Calculated properties

At the r2SCAN with HSE06's shift level, TiZrOx glass (Ti:Zr = 68:32) (remark: a learned potential made the glass) shows a computed optical band gap (Tauc) of 4.15 eV and an index of refraction at 633 nm of 2.326.

At the r2SCAN with HSE06's shift level, amorphous Ti58Zn31Nb11 oxide (remark: a learned potential made the glass) shows a computed optical band gap (Tauc) of 3.99 eV and an index of refraction at 633 nm of 2.315.

At the r2SCAN with HSE06's shift level, amorphous Nb61Si39 oxide (remark: a learned potential made the glass) shows a computed optical band gap (Tauc) of 4.47 eV and an index of refraction at 633 nm of 1.859.

At the r2SCAN with HSE06's shift level, amorphous Ta68Al32 oxide (remark: a learned potential made the glass) shows a computed optical band gap (Tauc) of 4.78 eV and an index of refraction at 633 nm of 2.000.

According to r2SCAN with HSE06's shift, In–Ge–Te glass (14 at.% In, 50 at.% Ge and 36 at.% Te) (remark: a learned potential made the glass; this method failed a lab check: Tauc gap, between like materials) has a computed optical band gap (Tauc) of 0.284 eV.

According to r2SCAN with HSE06's shift, Ta0.4Zr0.36Hf0.24Ox glass (remark: a learned potential made the glass) has a computed optical band gap (Tauc) of 4.87 eV and an index of refraction at 633 nm of 2.118.

According to r2SCAN with HSE06's shift, amorphous Al50Y26Si24 oxide (remark: a learned potential made the glass) has a computed optical band gap (Tauc) of 6.11 eV and an index of refraction at 633 nm of 1.723.

At the r2SCAN with HSE06's shift level, Ti0.65Sr0.28Y0.07Ox glass (remark: a learned potential made the glass) shows a computed optical band gap (Tauc) of 4.39 eV and an index of refraction at 633 nm of 2.096.

According to r2SCAN with HSE06's shift, Hf0.36Si0.26Nb0.23Y0.15Ox glass (remark: a learned potential made the glass) has a computed optical band gap (Tauc) of 4.69 eV and an index of refraction at 633 nm of 1.960.

According to r2SCAN with HSE06's shift, Si-Ca-O-N glass (cation ratio Si:Ca = 72:28, N/(N+O) = 0.32) (remark: a learned potential made the glass) has a computed optical band gap (Tauc) of 5.40 eV and an index of refraction at 633 nm of 1.716.

At the r2SCAN with HSE06's shift level, Si-La-Zr-O-N glass (cation ratio Si:La:Zr = 58:28:14, N/(N+O) = 0.07) (remark: a learned potential made the glass) shows a computed optical band gap (Tauc) of 5.20 eV and an index of refraction at 633 nm of 1.815.

According to r2SCAN with HSE06's shift, Si-O-N glass (N/(N+O) = 0.49) (remark: a learned potential made the glass) has a computed optical band gap (Tauc) of 5.04 eV and an index of refraction at 633 nm of 1.754.

According to r2SCAN with HSE06's shift, Hf-La-Al-O-N glass (cation ratio Hf:La:Al = 47:28:25, N/(N+O) = 0.35) (remark: a learned potential made the glass) has a computed optical band gap (Tauc) of 3.50 eV and an index of refraction at 633 nm of 2.221.

At the r2SCAN with HSE06's shift level, Zr0.71Bi0.29Ox glass (remark: a learned potential made the glass) shows a computed optical band gap (Tauc) of 3.80 eV and an index of refraction at 633 nm of 2.305.

At the r2SCAN with HSE06's shift level, ZrSiHfOx glass (Zr:Si:Hf = 44:29:27) (remark: a learned potential made the glass) shows a computed optical band gap (Tauc) of 5.44 eV and an index of refraction at 633 nm of 1.967.

According to r2SCAN with HSE06's shift, Hf0.71Ta0.15Y0.14Ox glass (remark: a learned potential made the glass) has a computed optical band gap (Tauc) of 5.10 eV and an index of refraction at 633 nm of 2.081.

At the r2SCAN with HSE06's shift level, Ta0.56Hf0.44Ox glass (remark: a learned potential made the glass) shows a computed optical band gap (Tauc) of 4.75 eV and an index of refraction at 633 nm of 2.100.

At the r2SCAN with HSE06's shift level, amorphous Zr64Hf16Al12Si8 oxynitride with 29% N (remark: a learned potential made the glass) shows a computed optical band gap (Tauc) of 3.61 eV and an index of refraction at 633 nm of 2.318.

According to r2SCAN with HSE06's shift, amorphous Al53Mg47 oxynitride with 9% N (remark: a learned potential made the glass) has a computed optical band gap (Tauc) of 4.35 eV and an index of refraction at 633 nm of 1.709.

According to r2SCAN with HSE06's shift, Hf0.6Ba0.4Ox glass (remark: a learned potential made the glass) has a computed optical band gap (Tauc) of 5.38 eV and an index of refraction at 633 nm of 1.938.

At the r2SCAN with HSE06's shift level, Zr0.64Ta0.36Ox glass (remark: a learned potential made the glass) shows a computed optical band gap (Tauc) of 4.81 eV and an index of refraction at 633 nm of 2.189.

At the r2SCAN with HSE06's shift level, AlYKOx glass (Al:Y:K = 77:12:11) (remark: a learned potential made the glass) shows a computed optical band gap (Tauc) of 5.67 eV and an index of refraction at 633 nm of 1.661.

At the r2SCAN with HSE06's shift level, AlHfOx glass (Al:Hf = 88:12) (remark: a learned potential made the glass) shows a computed optical band gap (Tauc) of 5.96 eV and an index of refraction at 633 nm of 1.731.

According to r2SCAN with HSE06's shift, B0.64Si0.23Mg0.13Ox glass (remark: a learned potential made the glass) has a computed optical band gap (Tauc) of 7.37 eV and an index of refraction at 633 nm of 1.478.

According to r2SCAN with HSE06's shift, amorphous Sn63Ga14W14Zn9 oxide (remark: a learned potential made the glass) has a computed optical band gap (Tauc) of 3.18 eV and an index of refraction at 633 nm of 2.013.

According to r2SCAN with HSE06's shift, La-Si-O-N glass (cation ratio La:Si = 62:38, N/(N+O) = 0.46) (remark: a learned potential made the glass) has a computed optical band gap (Tauc) of 3.46 eV and an index of refraction at 633 nm of 2.183.

According to r2SCAN with HSE06's shift, Al-Sr-O-N glass (cation ratio Al:Sr = 95:5, N/(N+O) = 0.33) (remark: a learned potential made the glass) has a computed optical band gap (Tauc) of 4.39 eV and an index of refraction at 633 nm of 1.822.

According to r2SCAN with HSE06's shift, AlCaSiOx glass (Al:Ca:Si = 78:12:10) (remark: a learned potential made the glass) has a computed optical band gap (Tauc) of 5.63 eV and an index of refraction at 633 nm of 1.668.

At the r2SCAN with HSE06's shift level, La-Zr-O-N glass (cation ratio La:Zr = 90:10, N/(N+O) = 0.39) (remark: a learned potential made the glass) shows a computed optical band gap (Tauc) of 2.86 eV and an index of refraction at 633 nm of 2.401.

At the r2SCAN with HSE06's shift level, Ti0.38Pb0.27Nb0.2Ta0.15Ox glass (remark: a learned potential made the glass) shows a computed optical band gap (Tauc) of 3.86 eV and an index of refraction at 633 nm of 2.312.

At the r2SCAN with HSE06's shift level, Ge–Te–Se glass (42 at.% Ge, 27 at.% Te and 31 at.% Se) (remark: a learned potential made the glass; this method failed a lab check: Tauc gap, between like materials) shows a computed optical band gap (Tauc) of 0.744 eV.

According to r2SCAN with HSE06's shift, Si0.62Sr0.38Ox glass (remark: a learned potential made the glass) has a computed optical band gap (Tauc) of 6.08 eV and an index of refraction at 633 nm of 1.610.